| crystal | space group | case | theory | remark | effective activation energy for divacancy-mediated diffusion along the a axis at 300 °C (formation + migration) [eV] |
|---|---|---|---|---|---|
| Al₆Re | Cmcm, No. 63 | 0.2 at.% excess Al | r2SCAN + dilute-defect thermodynamics | this method missed its lab check on diffusion in compounds; a lower path may exist; may depend on the cell's size | 4.67 |